Q: What does DFT (PBEsol) give for Sc2BiSe [R-3m]?
A: The lowest q = 0 optical phonon frequency ν_opt (minus sign if imaginary) is 118.8 cm^-1.

Q: What does DFT (r2SCAN) give for Cs4AgAuPAs [#8]?
A: The theoretical density is 5.451 g/cc, the average distance from each atom to its closest neighbor is 3.073 Å, the lattice parameter a is 7.945 Å, the unit cell dimension b is 11.07 Å, the length of lattice vector c is 6.530 Å and the lattice angle β of the conventional cell is 90.17 deg.

Q: What does HSE06+BSE give for aluminum nitride (AlN) [#160] ([0001] axis strained uniaxially by +1.6%)?
A: The RI at 589 nm (incl. excitons) is 2.177.
Experimentally, unstrained AlN (wurtzite, P63mc) has a refractive index of 2.2 (300 K).

Q: What does DFT (r2SCAN) give for NaZrAsO5 [C2/c]?
A: The electron effective mass m* is 0.58 mₑ.

Task: estimate the hybrid DFT (HSE06) result for La2Cu [P-3m1].
Answer: enthalpy of formation 0.06 eV/atom

Task: estimate the DFT (r2SCAN) result for Ag2CuSiS4 [#82].
Answer: volume per atom 20.1 Å^3/atom

Q: What does BEEF-vdW give for Hg4SSeTe2 [#121] ([110] axis strained uniaxially by -1.2%) (remark: without LO-TO splitting)?
A: The highest optical phonon frequency at Γ is 204 cm^-1.

Q: What does PET-MAD-S 1.6 (machine-learned potential) give for cesium gold fluoride (CsAuF6) [#148]?
A: The enthalpy of formation is -1.73 eV/atom.

Q: What does AM05 give for intermetallic Zr3VRu4 [#229]?
A: The density of electronic states g(E) within roughly 0.4 eV on either side of the Fermi level is 0.952 states/eV per atom, the spin polarization ratio near the Fermi energy is 29.36 % and the highest spin magnetic moment among all atomic sites is 0.629 μ_B.

Q: What does PET-MAD-S 1.6 (machine-learned potential) give for thallium zinc fluoride (Tl2ZnF4) [#139]?
A: The lowest q = 0 optical phonon frequency ν_opt (minus sign if imaginary) is 36.44 cm^-1.

Task: estimate the r²SCAN+D3(BJ) result for yttrium selenide (Y2Se3) [#166].
Answer: volume per atom 28.3 Å^3/atom

Q: What does DFT (PBEsol) give for lanthanum yttrium tin nitride (La2YSnN) [#123]?
A: The lowest q = 0 optical phonon frequency ν_opt (minus sign if imaginary) is 79.16 cm^-1.